Calculated properties

[r2SCAN] Pb on Cu sites at the Σ9 (221)[1-10] STGB in fcc Cu, 1 Pb atom per 0.39 nm² of GB, loaded normal to the GB at 0 K, lateral dimensions fixed, 80-site bicrystal, minimum width 5.1 Å, GB spacing 12 Å, strain relative to the clean bicrystal length, tension positive (remark: not fully relaxed; a rearranged structure's, as it has already given way in part): normal stress at 18% elongation = 7.5 GPa
[PBEsol] the (11-21)[1-100] symmetric tilt grain boundary in hcp Ti, pulled along its normal at 0 K with the lateral lattice held, 36-site bicrystal 5.1 Å across at its narrowest with boundaries 13 Å apart, 450 eV cutoff, strain counted from the clean bicrystal's length, tension positive (remark: a lower structure of the boundary may exist; the cell's two boundaries interact; not fully relaxed): normal stress at 36% elongation = 12.9 GPa